With HSE12s, we obtain for a two-dimensional crystal of titanium diselenide (TiSe$_{2}$) (P6$_{3}$/mmc) (3L) a density of states within about 0.2 eV of the Fermi level of 0.124 states/eV per atom.
With r²SCAN, we obtain for Pt$_{2}$Cu (Cmcm) a density of states within about 0.2 eV of the Fermi level of 0.850 states/eV per atom.
Calculations on the (1 0 0) HfVGa surface (P4/nmm) (slab thickness = 9.2 Å) with r2SCAN-L yield a density of states within about 0.2 eV of the Fermi level of 1.040 states/eV per atom.
With TM, we obtain for the (11-20) surface of LaNiSi2 (R-3m) (7.8 Å film) a density of states within about 0.2 eV of the Fermi level of 0.415 states/eV per atom.